Simulation summary

In<sub>x</sub>Al<sub>1−x</sub>P (x = 0.5625)/GaAs interface, coherently strained to (110)-oriented GaAs by HSE06 + spin-orbit coupling → electron barrier from the first layer into the second -0.130 eV, hole barrier from the first layer into the second -0.669 eV, calculated first layer's gap 2.10 eV, calculated second layer's gap 1.30 eV
Im-3m Na(110) on F-43m AlSb(110) by r2SCAN+rVV10 with HSE06 band edges (remark: this method failed a lab check: a barrier's change between two metals on one substrate) → electron barrier 0.822 eV, hole barrier 0.732 eV
P42/nmc HfO2(001) on I-42m NiSi3P4(102), fit 2 by r2SCAN+rVV10 with HSE06 band edges → valence offset (film less substrate) -3.96 eV, conduction offset (film less substrate) 1.43 eV
Pnnm RuAs2(101) on F-43m InP(110) by r2SCAN+rVV10 with HSE06 band edges → valence offset (film less substrate) 0.238 eV, conduction offset (film less substrate) -0.145 eV